DFT results

Q: What does DFT-PBE give for CdZnSeTe (space group #160)?
A: The formation energy is -0.6 eV per atom.

Q: What does DFT-PBE give for PbSiGe₂ (space group #25) (+1.6% uniaxial strain along [100])?
A: The density of states within about 0.2 eV of the Fermi level is 0.073 states/eV per atom, the energy relative to the unstrained cell is 1.583 meV/atom and the uniaxial stress, positive in tension is 1.147 GPa.

Task: estimate the DFT-PBE result for Mo4SSe7 (space group P3m1) (+0.5% biaxial strain in the (0001) plane).
Answer: electron effective mass 0.61 electron masses

Task: estimate the PET-OMat-S (machine-learned potential) result for the Ag-Al compound AgAl (space group #187) (remark: without LO-TO splitting).
Answer: highest zone-center phonon 248 cm⁻¹

Q: What does DFT-PBEsol give for InGaPSb (space group #25)?
A: The volume is 27 Å³ per atom.

Task: estimate the GFN1-xTB (tight binding) result for SbGa₄P₃As₂ (space group #160).
Answer: volume 24 Å³ per atom

Task: estimate the DFT-PBE result for CdIn₂GeO₆ (space group #187) (at 16 GPa).
Answer: volume 12 Å³ per atom

Task: estimate the HSE06@PBE result for Al2AsSb (space group P3m1) (+2% biaxial strain in the (0001) plane, other dimensions held).
Answer: calculated smallest direct gap 0.751 eV

Q: What does DFT-PBE give for the Co-Ag-Al compound CoAgAl (space group #156)?
A: The volume is 15 Å³ per atom.

Q: What does DFT-PBE give for the W-Cu compound W₄Cu₃ (space group #42)?
A: The density is 15.07 g/cm³, the mean distance to the nearest neighbour is 2.607 Å, the lattice constant a is 3.245 Å, the lattice constant b is 4.250 Å, the lattice constant c is 29.60 Å and the mean distance from the Cu site to its 14 nearest neighbours is 2.808 Å.

Task: estimate the DFT-r2SCAN result for L12 Co₃Pt (at 20 GPa).
Answer: lowest optical phonon at the zone centre (negative if imaginary) 128.3 cm⁻¹

Q: What does SevenNet-0+D3(BJ) (machine-learned potential) give for Lu₂AsPO₈ (space group #119) (+0.8% biaxial strain in the (100) plane)?
A: The energy relative to the unstrained cell is 1.696 meV/atom and the mean in-plane stress, positive in tension is 2.773 GPa.

Q: What does WC give for normal spinel Mg2SnO4 (space group Fd-3m)?
A: The formation energy is -2.3 eV per atom.

Task: estimate the DFT-r2SCAN result for mercury manganese fluoride (HgMnF₅) (space group #14).
Answer: largest spin moment on one atom 3.750 μB

Q: What does DFT-PBE give for the Au-Bi compound AuBi (space group #156)?
A: The volume is 28 Å³ per atom.

Q: What does SevenNet-l3i5 (machine-learned potential) give for Na₄BaCS (space group #187) (remark: without LO-TO splitting)?
A: The highest zone-center phonon is 271 cm⁻¹.